[GGA-PBEsol] Zr₂NbCN in C2, no. 5: resistivity ρ at 300 K = 38.2 uOhm cm
[HSE06 hybrid DFT] Ag2ZnSiS2Te2 in Fmm2: volume = 25.5 Å^3/atom
[r2SCAN meta-GGA] Ga₂GeTe₄ in C2/m, no. 12, lattice fixed to that of Sc₂GeTe₄: density of states within about 0.2 eV of the Fermi energy = 0.338 states/eV per atom
[DFT-LDA] O3-NaCoO2 in R-3m, +1% biaxial strain in the (0001) plane: volume = 9.0 Å^3/atom
[GGA-PBEsol] BeCdSe₂ in P4̄m2, no. 115, lattice fixed to that of BeZnSe₂: calculated band-gap energy = 1.93 eV
[r²SCAN+D4] CuBSSe in I2₁2₁2₁, no. 24: ε(0) = 9.5
[SevenNet-l3i5 (machine-learned potential)] Ca₂La₄Sn₂PN in I4/mmm, no. 139: formation energy from the elements = -0.94 eV atom⁻¹
[optB88-vdW] Hf₃MoSi₂ in P2/m, no. 10 (remark: doubtful: the average over energy may be far from the value at the Fermi level itself, and can even change the other way): density of states within about 0.4 eV of the Fermi energy = 0.570 states/eV per atom
[r2SCAN meta-GGA] TiHfTaGe₆ in P2, no. 3: mean interatomic distance between tantalum and its 10 nearest neighbouring atoms = 2.811 Å, mean interatomic distance between hafnium and its 10 nearest neighbouring atoms = 2.824 Å
[HSE06 hybrid DFT] MgCd3Te2S2 in Fmm2: volume = 29.5 Å^3/atom
[r2SCAN meta-GGA] CsNaMg2As2 in P4mm: ρ = 3.363 g/cc, mean distance to the closest neighbouring atom = 2.937 Å, lattice parameter a = 4.477 Å, lattice parameter c = 8.727 Å, avg. NN distance at the Cs site (13 neighbors) = 4.021 Å
[SevenNet-l3i5 (machine-learned potential)] LaPdAu₂ in R3m, no. 160: c44 = 13.69 GPa, Poisson's ratio (Hill) = 0.418, polycrystalline longitudinal sound velocity = 2.906 km s⁻¹, v_t (polycrystal) = 1.089 km s⁻¹, θ_D from the mean sound velocity = 129.8 K
[TM] BeZn₂Te₃ in P3m1, no. 156, 1.5 GPa: volume = 25.2 Å^3/atom
[MACE-MPA-0 (machine-learned potential)] LaScNi₂Ga₂ in P3̄m1, no. 164: frequency of the lowest Γ-point optical mode (negative values denote imaginary frequencies) = 64.02 cm-1
[GW (G0W0 from r²SCAN)] ordered Mg₀.₄Cd₀.₄Hg₀.₂Te in R3m, no. 160, (0001) biaxial strain, ε = -2.4%: calculated band-gap energy = 1.48 eV
[GGA-PBEsol] MgLu2SiO6 in I4/m: average electron effective mass = 0.74 m0